Computed values

At the harmonic transition-state theory on optB88-vdW//rev-vdW-DF2 level, the elementary step AlH(CH3)2* → Al(CH3)2* + H* on the Al-terminated (100) surface of RuAl at a preadsorbed Al coverage of 14.9 nm⁻² (cell cross-section 1.07 nm^2) (remark: the same calculation in rev-vdW-DF2 missed its lab check on clean surfaces' barriers; the barrier may be too high, as the path starts above the reactants' lowest state; the layer is metastable) shows a log10 of the rate constant of the forward reaction in s⁻¹ at 200 °C of 8.7, a log10 of the rate constant of the forward reaction in s⁻¹ at 300 °C of 9.4, a log10 of the rate constant of the forward reaction in s⁻¹ at 400 °C of 9.8, a log10 kb (s⁻¹ per site, unit coverages) at 300 °C of 10.0 and a log10 of the fraction of gas-phase collisions with the surface that lead to reaction at 300 °C of 0.0. At the harmonic transition-state theory on optB88-vdW//rev-vdW-DF2 level, the reaction Ru(cod)(CO)3* → Ru(cyclo[CCH2CH2CHCHCH2CH2CH])(CO)3* + H* on Ru(0001) precovered with 7.5 NH per nm² (1.59 nm² cell, cod: 1,5-cyclooctadiene) (remark: the same calculation in rev-vdW-DF2 missed its lab check on clean surfaces' barriers; it may split as it lands; the layer has a lower arrangement that the search missed; the barrier may be too high, as the path starts above the reactants' lowest state; the saddle has no imaginary mode on a rigid slab; may be too fast, as any rise to the separated fragments isn't counted) shows a log10 of the rate constant of the forward reaction in s⁻¹ at 200 °C of 2.2, a log10 of the rate constant of the forward reaction in s⁻¹ at 300 °C of 4.1 and a log10 of the rate constant of the forward reaction in s⁻¹ at 400 °C of 5.4. At the harmonic transition-state theory on r2SCAN+rVV10//rev-vdW-DF2 level, the surface step AlH(N(CH3)3)* → H* + Al(N(CH3)3)* on Al-terminated Ni2Al3 (10-11) (remark: the same calculation in rev-vdW-DF2 missed its lab check on barriers) shows a log10 of the rate constant of the forward reaction in s⁻¹ at 200 °C of 9.6, a log10 of the rate constant of the forward reaction in s⁻¹ at 300 °C of 10.2, a log10 of the rate constant of the forward reaction in s⁻¹ at 400 °C of 10.6 and a log10 kb (s⁻¹ per site, unit coverages) at 300 °C of 7.4. At the harmonic transition-state theory on rev-vdW-DF2 level, the reaction Al(CH3CH(CH2)CH3)3* → Al(CH3CH(CH2)CH3)2* + CH3CH(CH2)CH3* on Al/Sc-terminated Al3Sc(111) precovered with 2.5 CH3CH(CH2)CH3 per nm² (2.03 nm² cell) (remark: this method missed its lab check on clean surfaces' barriers; may be too fast, as any rise to the separated fragments isn't counted) shows a log10 of the rate constant of the forward reaction in s⁻¹ at 200 °C of 7.7, a log10 of the rate constant of the forward reaction in s⁻¹ at 300 °C of 8.4 and a log10 of the rate constant of the forward reaction in s⁻¹ at 400 °C of 8.8. According to harmonic transition-state theory on optB88-vdW//rev-vdW-DF2, CCHCC(O)CH2CH2CC* dissociation into CH2C(O)CCHC* and CH2CC* on Ir(100) (remark: the same calculation in rev-vdW-DF2 missed its lab check on barriers) has a log10 of the rate constant of the forward reaction in s⁻¹ at 200 °C of 1.1, a log10 of the rate constant of the forward reaction in s⁻¹ at 300 °C of 3.4, a log10 of the rate constant of the forward reaction in s⁻¹ at 400 °C of 5.0 and a log10 kb (s⁻¹ per site, unit coverages) at 300 °C of 1.2. At the harmonic transition-state theory on optB88-vdW//rev-vdW-DF2 level, the reaction Ni(Me-amd)2* → Ni(CH3NC(CH3)NCH2)(Me-amd)* + H* on Al/Ni-terminated NiAl(110) precovered with 7.3 CH3 per nm² (1.64 nm² cell, Me-amd: N,N'-dimethylacetamidinate) (remark: the same calculation in rev-vdW-DF2 missed its lab check on clean surfaces' barriers; the surface itself rearranges; a bond is so stretched that an adsorbate may be little more than its pieces; the layer rearranges into a higher form than its reference, and a lower one may exist; the barrier may be far too high, as the path may not begin at the reactant's lowest pose; may be too fast, as any rise to the separated fragments isn't counted) shows a log10 of the rate constant of the forward reaction in s⁻¹ at 200 °C of -3.7, a log10 of the rate constant of the forward reaction in s⁻¹ at 300 °C of -0.9 and a log10 of the rate constant of the forward reaction in s⁻¹ at 400 °C of 1.1. According to harmonic transition-state theory on optB88-vdW//rev-vdW-DF2, the reaction Ni(CH2CHCH2)(Cp)* → Ni(CH2CCH2)(Cp)* + H* on Ni-terminated δ-Ni2Si(100) (axes b < a < c) precovered with 2.9 N(CH3)2 per nm² (cell cross-section 1.05 nm^2) (remark: the same calculation in rev-vdW-DF2 missed its lab check on clean surfaces' barriers; the layer rearranges into a higher form than its reference, and a lower one may exist; an adsorbate's ring lies on the surface, and has nearly left its metal; may be too fast, as any rise to the separated fragments isn't counted) has a log10 of the rate constant of the forward reaction in s⁻¹ at 200 °C of 2.3, a log10 of the rate constant of the forward reaction in s⁻¹ at 300 °C of 4.3 and a log10 of the rate constant of the forward reaction in s⁻¹ at 400 °C of 5.7. According to harmonic transition-state theory on rev-vdW-DF2, cleavage of a bond to Cl in SiCl2N(C(CH3)(NCH3))(CH3)* forming SiClN(C(CH3)(NCH3))(CH3)* and Cl* on CoSi2(110) terminated by a mixed Co/Si layer (remark: this method missed its lab check on barriers) has a log10 of the rate constant of the forward reaction in s⁻¹ at 200 °C of 9.7, a log10 of the rate constant of the forward reaction in s⁻¹ at 300 °C of 10.3, a log10 of the rate constant of the forward reaction in s⁻¹ at 400 °C of 10.7 and a log10 kb (s⁻¹ per site, unit coverages) at 300 °C of 9.9. According to harmonic transition-state theory on r2SCAN+rVV10//rev-vdW-DF2, the reaction Hf(MeCp)N* → Hf(MeCp)* + N* on Hf/N-terminated HfN(100) (remark: the same calculation in rev-vdW-DF2 missed its lab check on barriers; the saddle has no imaginary mode on a rigid slab) has a log10 of the rate constant of the forward reaction in s⁻¹ at 200 °C of -17.2, a log10 of the rate constant of the forward reaction in s⁻¹ at 300 °C of -12.0, a log10 of the rate constant of the forward reaction in s⁻¹ at 400 °C of -8.3 and a log10 kb (s⁻¹ per site, unit coverages) at 300 °C of 9.0. At the harmonic transition-state theory on RPBE//rev-vdW-DF2 level, the reaction Zr(CH3O)(MeCp)* → Zr(CH3O)* + (MeCp)* on Si-terminated ZrSi2(021) (axes c < a < b) (remark: close to its periodic image, so may depend on the cell's size; the barrier may be too low, as DFT didn't follow the whole path; a much lower path may exist) shows a log10 of the rate constant of the forward reaction in s⁻¹ at 200 °C of -3.6, a log10 of the rate constant of the forward reaction in s⁻¹ at 300 °C of -0.5, a log10 of the rate constant of the forward reaction in s⁻¹ at 400 °C of 1.7 and a log10 kb (s⁻¹ per site, unit coverages) at 300 °C of 5.4. According to harmonic transition-state theory on optB88-vdW//rev-vdW-DF2, the reaction Ni(Me-amd)2* → Ni(CH3NC(CH3)NCH2)(Me-amd)* + H* on Ni/Si-terminated NiSi(111) precovered with 2.6 N(CH3)2 per nm² (1.54 nm² cell, Me-amd: N,N'-dimethylacetamidinate) (remark: the same calculation in rev-vdW-DF2 missed its lab check on clean surfaces' barriers; the surface itself rearranges; a bond is so stretched that an adsorbate may be little more than its pieces; the layer rearranges into a higher form than its reference, and a lower one may exist; only an estimate, as no saddle converged; may be too fast, as any rise to the separated fragments isn't counted) has a log10 of the rate constant of the forward reaction in s⁻¹ at 200 °C of 0.4, a log10 of the rate constant of the forward reaction in s⁻¹ at 300 °C of 2.6 and a log10 of the rate constant of the forward reaction in s⁻¹ at 400 °C of 4.2. According to harmonic transition-state theory on RPBE//rev-vdW-DF2, the reaction CH2N* → HCN* + H* on Al-terminated θ-CuAl2(001) precovered with 8.2 N per nm² (1.46 nm² cell) (remark: the surface itself rearranges; the layer rearranges into a higher form than its reference, and a lower one may exist; the layer has a lower arrangement that the search missed; the search may have missed a lower arrangement of the layer; may include a further rebuilding of the surface) has a log10 of the rate constant of the forward reaction in s⁻¹ at 200 °C of 1.6, a log10 of the rate constant of the forward reaction in s⁻¹ at 300 °C of 3.6 and a log10 of the rate constant of the forward reaction in s⁻¹ at 400 °C of 5.0. According to harmonic transition-state theory on rev-vdW-DF2, the reaction Si3H8* → SiH3SiH2* + SiH3* on Si-terminated C54-TiSi2(111) precovered with 1.7 C6H6 per nm² (1.82 nm² cell) (remark: this method missed its lab check on clean surfaces' barriers; a pose with a barely broken bond is lower; an adsorbed state may be short-lived; it may split as it lands) has a log10 of the rate constant of the forward reaction in s⁻¹ at 200 °C of 5.8, a log10 of the rate constant of the forward reaction in s⁻¹ at 300 °C of 6.7 and a log10 of the rate constant of the forward reaction in s⁻¹ at 400 °C of 7.4. At the harmonic transition-state theory on optB88-vdW//rev-vdW-DF2 level, the reaction of adsorbed SiBr with adsorbed H to form adsorbed HBr and adsorbed Si on tungsten (110) (remark: the same calculation in rev-vdW-DF2 missed its lab check on barriers; only an estimate, as no saddle converged) shows a log10 of the forward rate constant in s⁻¹ at 200 °C, per site at unit coverages of -9.7, a log10 of the forward rate constant in s⁻¹ at 300 °C, per site at unit coverages of -5.6, a log10 of the forward rate constant in s⁻¹ at 400 °C, per site at unit coverages of -2.7 and a log10 kb (s⁻¹ per site, unit coverages) at 300 °C of 7.7. At the harmonic transition-state theory on r2SCAN+rVV10//rev-vdW-DF2 level, the dissociation of adsorbed CH3N(CH3)NH into adsorbed CH3N(CH2)NH and H on Pt(111) (remark: the same calculation in rev-vdW-DF2 missed its lab check on barriers; the barrier may be too low, as DFT didn't follow the whole path) shows a log10 of the rate constant of the forward reaction in s⁻¹ at 200 °C of 3.5, a log10 of the rate constant of the forward reaction in s⁻¹ at 300 °C of 5.5, a log10 of the rate constant of the forward reaction in s⁻¹ at 400 °C of 6.9 and a log10 kb (s⁻¹ per site, unit coverages) at 300 °C of 3.5. At the harmonic transition-state theory on RPBE//rev-vdW-DF2 level, SiCl(CH3)3* dissociation into SiCl(CH3)2* and CH3* on Cu(111) (remark: a lower path, on which other bonds change too, may exist; only an estimate, as no saddle converged; the reactant is unbound in this method, so this means little) shows a log10 of the rate constant of the forward reaction in s⁻¹ at 200 °C of -10.6, a log10 of the rate constant of the forward reaction in s⁻¹ at 300 °C of -6.8 and a log10 of the rate constant of the forward reaction in s⁻¹ at 400 °C of -4.1.